DFT results

HISS run on α-Al2O3 (#167), Si at the Al position neighboring a H interstitial defect, net spin 1 μB at charge -1 and 0 μB at charge -2, in a metastable form at charge -1 (remark: it has rearranged away from the named sites; such values missed their lab check) finished: relaxation energy (charge -1, from the geometry of charge -2) = 2.33 eV, Huang Rhys factor (charge -1, from the geometry of charge -2) = 37, effective phonon energy (charge -1, along the -1/-2 configuration coordinate) = 58 meV, relaxation energy (charge -2, from the geometry of charge -1) = 2.35 eV, Huang Rhys factor (charge -2, from the geometry of charge -1) = 34, effective phonon energy (charge -2, along the -1/-2 configuration coordinate) = 64 meV
ωB97M-V/SMD//B3LYP-D4 with no outer waters run on aqueous [In(C2H3N3)2(OH)(H2O)3]²⁺, octahedral, singlet, ligand bound by 2 ring N, protonated at ring N ×2; ligand, in any protonation state: 1,2,4-triazole finished: Wiberg bond order from In to the ligand's ring N = 0.37, Wiberg bond order from In to hydroxide = 0.59, Wiberg bond order from In to water = 0.27
DFT-r2SCAN run on rhombohedral TiBaO3, Sb at the Ti position (remark: this charge state isn't settled) finished: Bader charge of the Sb atom (defect charge +1) = 3.05 e, Bader charge of the Sb atom (defect charge -1) = 2.08 e
harmonic transition-state theory on rev-vdW-DF2 run on H2* → 2 H* on acac-precovered Mo(321) (2.4 acac/nm²), 1.67 nm² cell, acac: acetylacetonate (remark: this method missed its lab check on clean surfaces' barriers; it may split as it lands) finished: log10 of the forward rate constant in s⁻¹ (200 °C) = 13.0, log10 of the forward rate constant in s⁻¹ (300 °C) = 13.1, log10 of the forward rate constant in s⁻¹ (400 °C) = 13.1
LC-ωPBE run on near-interface regular Si–O bond, a-Al2O3 on a-SiO2, 0.4 Å into the amorphous Al2O3 from interface 1, total charge 0, reaction: among the atoms of Si-O + a free H atom, a step that breaks Al-O, Al-O and Al-O and forms Al-O and O-H (remark: one path at one site in one model; a more direct path may be much lower; not checked against measurements) finished: forward barrier = 2.12 eV, reverse barrier = 0.98 eV
DFT-HSE06 run on 4H-SiC, B at the Si position neighboring Mg at the Si position, 4H polytype, charge -2, spin 1/2, on the quasi-cubic site of Si and the quasi-cubic site of Si, about C1 symmetry, nucleus: Si with 4 C at 1.87 to 1.91 Å, 1.88 Å from the atom with the most spin (remark: the isotropic part lacks core polarization) finished: isotropic ²⁹Si hyperfine coupling a = 30.1 MHz, axial ²⁹Si hyperfine coupling b (A∥ = a + 2b) = 1.01 MHz
PBEsol (partly with r2SCAN force constants) + T-matrix and Boltzmann transport run on cubic AlP, H interstitial defect, charge -1, no free-carrier scattering (remark: the same calculation in r2SCAN missed its lab check on dopants that give free carriers; the defect's scattering is probably a little low; rough, as an atom is too loosely held to be harmonic) finished: lattice thermal conductivity at 300 K (1e17 defects/cm³) = 82.3 W/(m K), lattice thermal conductivity at 300 K (1e18 defects/cm³) = 79.9 W/(m K), lattice thermal conductivity at 300 K (1e19 defects/cm³) = 69.0 W/(m K), lattice thermal conductivity at 300 K (1e20 defects/cm³) = 38.0 W/(m K), lattice thermal conductivity at 300 K (1e21 defects/cm³) = 9.57 W/(m K)
B3LYP-D4/C-PCM run on H3O⁺-mediated In–P bond hydrolysis in In(OH)2(H2O)–PH2 (InP cluster model) in aqueous solution, 4 further explicit waters, etchant at 1 mol/L, hydrolysis (remark: this method missed its lab check; the metal has fewer neighbors than in many solids, so may react far more easily than its film; the metal may hold too few waters; ωB97M-V's barriers on metals are below measured ones) finished: Gibbs energy rise at 25 °C (between the two points that set ωB97M-V's barrier) = 89.2 kJ/mol
rev-vdW-DF2 on r2SCAN+rVV10 geometries run on In2O3 (amorphous), reaction In-O + NH3 → In-NH2 + H-O of one molecule with one In-O bond, at one 2.21 Å bond picked for a low transition state, with the attacked In bonded to 5 O, and the leaving O to 4 In at angles of 86°, 94° and 146° to the bond (remark: barely checked against measurements; a learned potential made the glass; other bonds change too; probably about 0.2 eV too low, to judge by coupled cluster on molecules; the search is unsure in glasses with a metal) finished: activation barrier (from the molecule's lowest state beside the bond) = 0.37 eV
r2SCAN on HSE06 geometries run on wurtzite GaN, F at the N position neighboring Li at the Ga position, charge +1, spin 1/2, about Cs symmetry, nucleus: Li with 3 N at 1.92 to 2.37 Å and 1 F at 2.07 Å, part of the defect, 2.37 Å from the atom with the most spin finished: isotropic ⁷Li hyperfine coupling a = -8.64 MHz, axial ⁷Li hyperfine coupling b (A∥ = a + 2b) = 2.37 MHz, quadrupole coupling eQVzz/h of ⁷Li = 0.40 MHz, net spin on the atom (in its Voronoi cell) = 0.021 electrons
LAK on r2SCAN geometries run on a-InGaZnO (In:Ga:Zn = 1:3:6), Ga atom (bonded to 4 O; 3.22 Å from the defect) at interstitial H (charge +1; as a hydroxyl; nearest metals Zn at 2.3 Å, Zn at 2.4 Å, Zn at 2.5 Å, Ga at 2.8 Å and Zn at 2.8 Å) (remark: such values missed their lab check; a learned potential made the glass) finished: quadrupole coupling C_Q of ⁷¹Ga = 14.7 MHz
DFT-r2SCAN run on an extra Ni atom in organosilicate glass (SiCOH) with CH2 as a quarter of its bridges, charge 0, mean over cells' lowest sites (remark: the glass is a bond-switching model) finished: Bader charge of Ni = 0.34 e, net spin moment = 0.0 μB
DFT-HSE06 run on cubic BAs (#216), Fe at the B position, in its lowest form at each charge (remark: the spin is unsure; not checked against measurements) finished: change in formation energy at a hydrostatic volume change of -1.5% (charge 0) = 216 meV, change in formation energy at a hydrostatic volume change of +1.5% (charge 0) = -211 meV, change in formation energy at -2% biaxial strain in the (001) plane in the most favourable orientation (charge 0) = 419 meV, change in formation energy at +2% biaxial strain in the (001) plane in the most favourable orientation (charge 0) = -443 meV, change in formation energy at -1% strain under uniaxial stress along [110] in the most favourable orientation (charge 0) = 103 meV, change in formation energy at +1% strain under uniaxial stress along [110] in the most favourable orientation (charge 0) = -110 meV
DD-PBE0 on HSE06 geometries run on monoclinic ZrO2 (#14), Cl at the O position neighboring F at the O position, charge +1, spin 1/2, on the O site with 3 Zr at a mean 2.09 Å and the O site with 3 Zr at a mean 2.09 Å, about C1 symmetry, nucleus: Zr with 7 O at 2.05 to 2.26 Å, 3.23 Å from the atom with the most spin (remark: hardly checked against measurements for such a metal; the orbital term is left out, and may be large; the isotropic part lacks core polarization) finished: axial ⁹¹Zr hyperfine coupling b (A∥ = a + 2b) = -0.94 MHz
rev-vdW-DF2 run on hydroxylated monoclinic HfO2(-111), with 2.3 terminal OH and 2.3 bridging OH per nm², band of the bend of OH bonded to two Hf (the highest in wavenumber of 4 such; 2 modes per cell) at the reacting site after the step (O)2HfCl2* + H2O → (O)2HfCl(OH)* + HCl (earlier: HfCl4 binds at O-H and loses Cl as HCl, then the grafted group loses Cl as HCl to another O-H), 1.3 nm² cell (remark: such values missed their lab check in r2SCAN+rVV10; the product may have lower forms) finished: harmonic wavenumber (intensity-weighted mean) = 1067 cm-1
HISS run on α-quartz SiO2, C at the O position neighboring an O-site vacancy, net spin 1 μB at charge +1 and 2 μB at charge 0 (remark: the spin is unsure; a lower electronic state was found; such values missed their lab check) finished: relaxation energy (charge +1, from the geometry of charge 0) = 2.34 eV, Huang Rhys factor (charge +1, from the geometry of charge 0) = 62, effective phonon energy (charge +1, along the +1/0 configuration coordinate) = 34 meV, relaxation energy (charge 0, from the geometry of charge +1) = 3.08 eV, Huang Rhys factor (charge 0, from the geometry of charge +1) = 60, effective phonon energy (charge 0, along the +1/0 configuration coordinate) = 48 meV